When a free-standing 0.44 nm diameter [111] nanowire of RhAl (space group Pm-3m) (6 atoms per repeat, as Al3Rh3, 300 K, current along the wire) is calculated with RPBE on rescaled r²SCAN geometries (remark: not checked against measurements; its moments gain little, and may vanish with more k-points), the ballistic conductance G$_b$ with E$_F$ shifted by -0.2 eV is 1.37 G₀, the ballistic conductance G$_b$ with E$_F$ shifted by -0.1 eV is 1.63 G₀, the ballistic conductance G$_b$ with E$_F$ shifted by +0.1 eV is 1.91 G₀ and the ballistic conductance G$_b$ with E$_F$ shifted by +0.2 eV is 2.00 G₀.

When the fourth transition state in the aqueous cleavage of the Si-O bond of Si(OSiH3)2(OCH3)-OSiH3 (a cluster model of SiO2) by water (helped by H3PO4) (3 further explicit waters, etchant at 1 mol/L, associative path; at this point: Si-O breaks and 3 H transfers) is calculated with B3LYP-D4/C-PCM, the silicon–oxygen separation along the bond to the leaving group is 2.161 Å and the magnitude of the imaginary frequency ν‡ is 89 1/cm.

We ran transition-state theory on rev-vdW-DF2//r²SCAN+rVV10 on the reaction Mo(CO)5* + H2 → Mo(CO)4(H2)* + CO on amorphous Ta2O5 with 4.7 OH per nm², carrying the product of Mo(CO)6 → Mo(CO)5* + CO (1.27 nm² cell, gas at 10 Pa) (remark: not checked against measurements; one patch of a glass that a learned potential made; the adsorbed and transition states count from slightly different forms of the surface; the ligand could probably leave far faster unaided; the reference surface relaxed to a lower form; the saddle may be that of another motion; the slab has a lower form) and found that its log10(net TOF / s⁻¹) at 150 °C, without competing reactions is -6.6, its log10(net TOF / s⁻¹) at 250 °C, without competing reactions is -4.2, its log10(net TOF / s⁻¹) at 350 °C, without competing reactions is -2.6 and its log10(net TOF / s⁻¹) at 450 °C, without competing reactions is -1.4.

When the gas-phase ion-pair formation e⁻ + TeH(CF3) → Te(CF3)⁺ + H⁻ + e⁻ is calculated with CCSD(T)//ωB97X-D3(BJ) (remark: not checked against measurements), the 0 K thermochemical threshold energy is 11.24 eV.